DFT results

| crystal | case | method | remark | adsorption energy (negative if bound) [eV] |
|---|---|---|---|---|
| VCl4-adsorbed α-cristobalite SiO2 (101) surface, 4.9 single silanol groups/nm² | non-dissociative adsorption, θ = 0.61 nm⁻² | r²SCAN+rVV10 | this method missed its lab check | -0.65 |
| TaCl5 adsorbed on Si(111), with one H on each top Si atom | coverage 0.87 per nm², intact | rev-vdW-DF2//r²SCAN+rVV10 | not checked against measurements | -0.40 |
| SnBr4 adsorbed on hydroxylated α-Al2O3(0001), with 15.3 bridging OH per nm² | coverage 0.73 per nm², intact | HSE06-D3//r²SCAN+rVV10 | not checked against measurements; a bond of the surface opens | -1.15 |
| Si(nPr)(OMe)3 adsorbed on TiN(111), with a full layer of NH in the places of the next N | coverage 0.68 per nm², intact | r²SCAN+rVV10 | not checked against measurements; an idealized termination | -0.76 |